Calculated properties

At the PBEsol level, Co<sub>2</sub>Pd<sub>2</sub>SiGe (P3m1) (using the Co<sub>2</sub>Ni<sub>2</sub>SiGe cell parameters) shows a DOS near E<sub>F</sub> (about ±0.2 eV) of 0.596 states/eV per atom.
According to PBEsol, HfZr3Si2Ge2 (Pm) has a DOS near E<sub>F</sub> (about ±0.2 eV) of 0.216 states/eV per atom.